First-principles data

1. AlN (aluminum nitride), complex formed by magnesium incorporated on the aluminum sublattice and germanium incorporated on the aluminum sublattice, charge -1, spin 1/2, about C1 symmetry, nucleus: Al with 4 N at 1.83 to 1.91 Å, 3.21 Å from the atom with the most spin: DD-PBE0 on HSE06 geometries (remark: this charge is never the stable one) ²⁷Al CQ -4.75 MHz, integrated spin magnetization in the atom's Voronoi volume 0.010 electrons
2. theta-aluminum oxide, complex formed by fluorine incorporated on the oxygen sublattice and fluorine incorporated on the oxygen sublattice, charge -1, spin 1/2, on the O site with 3 Al at a mean 1.83 Å and the O site with 3 Al at a mean 1.79 Å, about C1 symmetry, nucleus: Al with 5 O at 1.88 to 2.04 Å, 2.86 Å from the atom with the most spin: DD-PBE0 on HSE06 geometries ²⁷Al CQ -4.91 MHz, integrated spin magnetization in the atom's Voronoi volume 0.242 electrons